Calculated properties

Calculations on a chlorine atom occupying a sulfur lattice site (site 4 of 4) in a sheet of Hf₃S₄Se₄Ti (1 in every 12 substituted) with DFT (PBEsol) (remark: doubtful) yield a total spin moment per cell of 0.997 μB and a largest single-site spin moment (m_max) of 0.186 μB. With r2SCAN+rVV10, we obtain for a neutral Se vacancy (next to 3 Zr) in LiZrMn2Se6 (P-3m1) (30-atom cell) (remark: doubtful) a total spin moment per cell of 21.92 μB. Calculations on an iron atom occupying a gallium lattice site (site 1 of 4) in As₅Ga₆P (Pmm2) (1 in every 24 substituted) with r2SCAN+rVV10 yield a total spin moment per cell of 5 μB and a largest single-site spin moment (m_max) of 3.558 μB. Calculations on a nitrogen atom occupying an oxygen lattice site (3-fold site) in H₃LiO₂ (C2/m) (1 in every 16 substituted) with rVV10 yield a total spin moment per cell of 1 μB and a largest single-site spin moment (m_max) of 0.151 μB. With r2SCAN+rVV10, we obtain for a platinum atom occupying a silver lattice site in AgAsCuO₄ (I-4) (1 in every 4 substituted) a total spin moment per cell of 3 μB and a largest single-site spin moment (m_max) of 0.577 μB. Calculations on a neutral Cl vacancy in Ba3SiCl2 (Immm) (30-atom cell) with DFT (PBEsol) (remark: doubtful: the moment doesn't fit the electron count, so bands are partly filled on this k-mesh) yield a total spin moment per cell of 0.869 μB and a largest single-site spin moment (m_max) of 0.028 μB. With DFT (LDA), we obtain for the neutral nitrogen self-interstitial in InN₂Sc (C2/c) (supercell size: 32 atoms) a total spin moment per cell of 1 μB and a largest single-site spin moment (m_max) of 0.295 μB. Calculations on a neutral zirconium monovacancy (site 2 of 2) in Al₂N₈Zn₃Zr₃ (Cm) (supercell size: 32 atoms) with DFT (r2SCAN) yield a total spin moment per cell of 4 μB and a largest single-site spin moment (m_max) of 0.906 μB.